compound  symmetry  case  functional  remark  result  expt.
alpha-LiAlO$_{2}$  -  (0001) in-plane biaxial strain of +2.4%  DFT-PBEsol  -  static k value 13.0  -
Cd4S3Se  P3m1  -  PBE+D3(BJ)  -  cell volume per atom 25.8 Å3/atom  -
Cs$_{5}$SeCl$_{3}$  P$\bar{6}$2m  -  DFT (LDA)  -  calculated VBM–CBM gap 0.80 eV  -
TiMoSe$_{2}$Te$_{2}$  P3m1  -  r²SCAN+rVV10  doubtful  density of states within about 0.2 eV of the Fermi energy 0.183 states/eV per atom  -
KCO$_{2}$  Pbam  strained +4.5% in shear between [010] and [001]  PET-OMat-S (machine-learned potential)  -  total energy per atom referenced to zero strain 0.630 meV/atom; shear stress τ 0.312 GPa  -
ordered Sn$_{0.5}$Ge$_{0.5}$Si$_{2}$N$_{4}$  Pm  (001) in-plane biaxial strain of +1.6%  GFN1-xTB (tight binding)  -  harmonic average of the effective mass of holes over crystal directions 2.322 mₑ; total energy per atom referenced to zero strain 5.255 meV/atom; mean in-plane stress (negative in compression) 4.438 GPa  -
Mg3Cu3As4  P-43m  +3% biaxial strain in the (001) plane  PET-OMat-S (machine-learned potential)  -  cell volume per atom 20.8 Å3/atom  -
Ti$_{2}$PtS$_{3}$Se$_{3}$  -  free-standing 2D crystal  DFT-PBE  -  ionization potential (IP) 5.38 eV  -
NbWMo$_{2}$Se$_{8}$  P$\bar{6}$m2  -  r²SCAN+rVV10  -  density of states within about 0.4 eV of the Fermi energy 0.223 states/eV per atom  -
GaAlBN$_{3}$  Cmcm  -  PBE0@PBE  -  calculated E$_{g}$ (direct) 4.278 eV  -
rutile ZnF2  P42/mnm  +2.25% shear strain between [001] and [100]  PBEsol0  -  calculated VBM–CBM gap 6.59 eV  unstrained ZnF2 (P42/mnm): band gap = 7.0 eV
CaSnF$_{6}$  R$\bar{3}$  -  DFT-PBE  -  static k value 4.9  -
ordered PdIn$_{0.5}$Al$_{1.5}$  Fmm2  (100) in-plane biaxial strain of +1%  DFT-PBEsol  -  cell volume per atom 17.1 Å3/atom  -
Na$_{2}$ZnHfO$_{4}$  C2/m  strained +1.2% in shear between [010] and [100]  DFT (r2SCAN)  -  lowest q = 0 optical phonon frequency ν$_{opt}$ (minus sign if imaginary) 108.0 cm-1  -
TaRu$_{2}$Ag  Fm$\bar{3}$m  under an applied pressure of 5 GPa  DFT-PBEsol  -  lattice parameter along the a axis 6.186 Å; ρ 13.78 g/cm^3; mean nearest-neighbour distance 2.679 Å; shortest Ta–neighbor distance in the first coordination shell 2.679 Å; maximum first-shell Ta–neighbour separation r$_{max}$ 2.679 Å; relative volume change -1.918 %  -
CoNi3Al4  P4/mmm  -1.5% biaxial strain in the (001) plane  DFT-PBEsol  -  (001) out-of-plane strain 2.285 %  -